First-principles data

Co2PdNi4 (R3m) | SevenNet-l3i5 (machine-learned potential) | B_0: 247 GPa
Co3Cu2Al2 (R3m) | EAM (force field) | lowest Γ-point phonon frequency excluding acoustic modes (imaginary reported as negative): 46.74 cm^-1
Cu2Sb-type MnAlGe (P4/nmm), Co substituting for Al, 25% Co | HSE06 | electronic DOS in a window of about ±0.4 eV centered on the Fermi energy: 0.246 states/eV per atom | spin polarization near the Fermi level: -2.52 % | total spin magnetic moment of the cell: 15.94 Bohr magnetons | highest spin magnetic moment among all atomic sites: 3.810 Bohr magnetons
MnPd14Cu (P4/mmm), Zn substituting for Pd (site 4 of 5), 1 in 28 | PBEsol (remark: doubtful) | total spin magnetic moment of the cell: 9.893 Bohr magnetons
RhAl₃ (P4₂/mnm, No. 136), Ge replacing Al (Ge_Al) (2-fold site), 1/24 substitution | HSE06 (remark: doubtful) | substitutional energy: 1.02 eV
La₃Zn₂Al(110) slab (P4/mmm, No. 123), 10.4 Å thick layer | PBEsol | work function Φ: 2.94 eV
Cd7HgSe7Te (P3m1) | mBEEF | ΔE_f: -0.60 eV/atom
Ta₅Mo₂(0001) slab (R-3m, No. 166), 19.5 Å thick layer | HISS | work function Φ: 3.56 eV
Sc3HfCu2 (P4mm) | HSE06 | calculated E_gap: 0.00 eV
CoPtSe4, Al substituting for Co in a sheet, 1 in 6 | r2SCAN | work function Φ: 5.86 eV
Hf₂ZnC, (10-10) slab, approximately 8 Å thick, indexed in the unit cell of the ordered structure | LDA | work function Φ: 3.49 eV
PdAu₄Ag₃(100) slab (I4/mmm, No. 139), 4.0 Å thick layer | r2SCAN | average distance from each atom to its closest neighbor: 2.810 Å | vertical distance between the film's topmost and bottommost nuclei: 2.510 Å | closest atom–atom distance: 2.771 Å
WRu₂Si, (110) slab, approximately 8 Å thick, indexed in the ordered unit cell, with Ni on the outermost Ru sites | rev-vdW-DF2 | work function Φ: 4.64 eV
Ti2Ru3Ga (P4/mmm), neutral Ga vacancy, 24-atom cell, from the pure elements | MACE-MPA-0 (machine-learned potential) | defect formation energy: 2.79 eV
ScPt₂In(110) slab (P4/mmm, No. 123), 21.9 Å thick layer | r2SCAN | electronic DOS in a window of about ±0.2 eV centered on the Fermi energy: 0.385 states/eV per atom
NaSr₂Ta₃O₉ (P-3m1, No. 164) | WC | electronic DOS in a window of about ±0.4 eV centered on the Fermi energy: 0.185 states/eV per atom
Ba₂SrReO₆ (C2/m, No. 12), neutral native O interstitial (Oᵢ), 30-atom host supercell, chemical potentials taken from the elemental phases | r2SCAN+rVV10 (remark: doubtful: it includes the strain energy of another functional's geometry) | defect formation energy: -1.27 eV
cesium tetrachloroaluminate (Pnma, No. 62), neutral vacancy on the Al sublattice (V_Al), 24-atom host supercell, chemical potentials taken from the elemental phases | r2SCAN (remark: doubtful: the cell, or its vacuum, may be too small for this result) | defect formation energy: 8.48 eV
TiRhSi (Pnma) | r2SCAN+SOC | volume per atom: 14.3 Å^3/atom
HfPt₂S₆ (R-3, No. 148) | HSE06+D3 (remark: doubtful) | direction-averaged hole mass m_h (harmonic mean): 1.279 m₀
chalcopyrite CuBSe₂, Ge replacing Cu (Ge_Cu), 1/10 substitution | r2SCAN | calculated largest spacing between adjacent energy levels near the Fermi level: 0.739 eV | calculated occupied-unoccupied gap: 0.053 eV
trivanadium tetrasulfide (P6₃/m, No. 176), Ti replacing vanadium (Ti_V), 1/12 substitution | HSE06 | electronic DOS in a window of about ±0.4 eV centered on the Fermi energy: 0.212 states/eV per atom
ilmenite NiTiO3 (R-3), Sc substituting for Ti, 1 in 8 | MS1 (remark: not the ground state) | total spin magnetic moment of the cell: 15 Bohr magnetons | highest spin magnetic moment among all atomic sites: 1.656 Bohr magnetons
PtNb₂Te₆ (C2/m, No. 12), Zr replacing Nb (Zr_Nb), 1/10 substitution | rVV10 | electronic DOS in a window of about ±0.4 eV centered on the Fermi energy: 0.361 states/eV per atom